Compound	Space group	Functional	Remark	Excess enthalpy over a mechanical mixture of C2/m Sr5N2S2 and C2/m Ba5N2S2 [meV per atom]
Ba3Sr2N2S2	#8	WC	doubtful: it includes the strain energy of another functional's geometry	13.14